Calculated properties

PBEsol ΔSCF on r2SCAN+rVV10 geometries predicts that a Hf atom (bonded to 4 N, and to F of the surface) of intact adsorbed Hf(NMe2)4 on amorphous HfO2 with 6.7 F per nm² (coverage 0.84 per nm²) (remark: its lab check passed, but had no case like this; one small patch, and a learned potential made the glass; the surface is metastable, as it has a lower form; its calibration, in a metal, may not carry over; less sure for a transition metal in a compound) has a Hf 4f7/2 core ionization energy (relative to the vacuum level of the surface with no adsorbate, calibrated using one experimental peak) of 21.31 eV.